DFT results

1. CuO in P3$_1$21: r2SCAN+U density 6.81 g/cm³ [expt.: CuO (tenorite, C2/c): density = 6.509 g/cm³ (299 K, X-ray density)]
2. NiY$_2$SiO$_6$ in P2$_1$/c: r2SCAN+U density 4.87 g/cm³, E$_{hull}$ (compound itself excluded from the hull) 56 meV per atom
3. antifluorite Rb$_2$Se: LAK density 3.20 g/cm³ [expt.: density = 3.22 g/cm³]
4. CaIn2O2 in P-3m1: DFT (r2SCAN) density 5.85 g/cm³, E$_{hull}$ (compound itself excluded from the hull) 214 meV per atom, atomization energy per atom 4.21 eV per atom, density of states at the Fermi level 0.23 per eV per atom
5. Zn$_2$Sr$_2$SiN$_4$ in P2$_1$/c: DFT (r2SCAN) density 5.15 g/cm³, E$_{hull}$ (compound itself excluded from the hull) 10 meV per atom, atomization energy per atom 4.22 eV per atom
6. CrVPO$_4$N in C2: DFT (r2SCAN) density 4.03 g/cm³, atomization energy per atom 5.50 eV per atom
7. TiNi$_2$BiO$_6$ in P1: r2SCAN+U+rVV10 density 6.71 g/cm³, E$_{hull}$ (compound itself excluded from the hull) 67 meV per atom
8. Fe$_3$CrAs$_3$ in Cc: r2SCAN+rVV10 density 6.89 g/cm³, E$_{hull}$ (compound itself excluded from the hull) 250 meV per atom, atomization energy per atom 3.90 eV per atom, density of states at the Fermi level 0.41 per eV per atom
9. HfNi$_3$O$_5$ in Pc: r2SCAN+U density 7.72 g/cm³, E$_{hull}$ (compound itself excluded from the hull) 39 meV per atom
10. Fe$_6$Mn$_3$Ni$_{14}$Si$_7$O$_{40}$ in Cm: DFT (r2SCAN) density 5.26 g/cm³, E$_{hull}$ (compound itself excluded from the hull) 37 meV per atom, atomization energy per atom 5.45 eV per atom
11. MnGeS$_3$ in C222: r2SCAN+rVV10 density 3.38 g/cm³, E$_{hull}$ (compound itself excluded from the hull) 33 meV per atom, atomization energy per atom 4.01 eV per atom
12. NiMg$_4$O$_5$ in I4/m: DFT (r2SCAN) density 4.24 g/cm³, E$_{hull}$ (compound itself excluded from the hull) 6 meV per atom, atomization energy per atom 5.19 eV per atom
13. Rh$_2$Si in Pnma: DFT (r2SCAN) density 9.86 g/cm³, atomization energy per atom 5.93 eV per atom, density of states at the Fermi level 0.749 per eV per atom [expt.: density = 9.9 g/cm³ (α-Co2Si type)]
14. SnGaSbSe$_5$ in P2$_1$/m: r2SCAN+rVV10 density 5.14 g/cm³, E$_{hull}$ (compound itself excluded from the hull) 38 meV per atom, atomization energy per atom 3.29 eV per atom
15. IrPt$_2$O$_6$ in Pbcn: DFT (r2SCAN) density 11.71 g/cm³, E$_{hull}$ (compound itself excluded from the hull) 51 meV per atom, atomization energy per atom 4.63 eV per atom
16. In$_2$NiSb$_3$ in Cmc2$_1$: r2SCAN+rVV10 density 6.18 g/cm³, E$_{hull}$ (compound itself excluded from the hull) 56 meV per atom, atomization energy per atom 3.27 eV per atom, density of states at the Fermi level 0.21 per eV per atom
17. Co$_3$MnV$_2$Si$_2$ in Pn-3m: DFT (r2SCAN) density 7.28 g/cm³, E$_{hull}$ (compound itself excluded from the hull) 56 meV per atom, density of states at the Fermi level 0.52 per eV per atom
18. Zn3BN3 in P63/m: DFT (r2SCAN) density 4.94 g/cm³, E$_{hull}$ (compound itself excluded from the hull) 48 meV per atom, atomization energy per atom 3.93 eV per atom
19. Al5BiP4 in #9: r2SCAN+rVV10 density 3.49 g/cm³, E$_{hull}$ (compound itself excluded from the hull) 60 meV per atom, atomization energy per atom 4.07 eV per atom
20. C$_{16}$TeS$_2$ in P1: r2SCAN+rVV10 density 2.62 g/cm³, E$_{hull}$ (compound itself excluded from the hull) 27 meV per atom, atomization energy per atom 6.92 eV per atom
21. Nb$_{11}$O$_{50}$As$_9$ in P-4: DFT (r2SCAN) density 4.66 g/cm³, E$_{hull}$ (compound itself excluded from the hull) 9 meV per atom, atomization energy per atom 5.56 eV per atom
22. PdLiH$_3$ in Pm-3m: DFT (r2SCAN) density 4.58 g/cm³, E$_{hull}$ (compound itself excluded from the hull) 11 meV per atom, atomization energy per atom 2.84 eV per atom, density of states at the Fermi level 0.11 per eV per atom
23. NiBaTe$_3$ in Cmcm: DFT (r2SCAN) density 6.71 g/cm³, E$_{hull}$ (compound itself excluded from the hull) 187 meV per atom, atomization energy per atom 3.50 eV per atom, density of states at the Fermi level 0.43 per eV per atom
24. Bi$_3$AgRhTiCa in P4/nmm: DFT (r2SCAN) density 8.90 g/cm³, E$_{hull}$ (compound itself excluded from the hull) 180 meV per atom, atomization energy per atom 3.49 eV per atom, density of states at the Fermi level 0.61 per eV per atom